Calculated properties

reduced-density amorphous InGaZnO4 (ρ = 5.24 g cm⁻³), Zn atom (bonded to 4 O; 3.49 Å from the defect) at an O vacancy (charge 0; the missing O was bonded to 2 Ga and 1 Zn; nearest metals Ga at 1.4 Å, Ga at 1.6 Å, Zn at 2.2 Å, Ga at 3.3 Å and In at 3.3 Å) by r2SCAN (remark: such values missed their lab check; a learned potential made the glass) → zinc-67 quadrupolar coupling C_Q 28.3 MHz, asymmetry parameter of the nuclear quadrupole interaction 0.55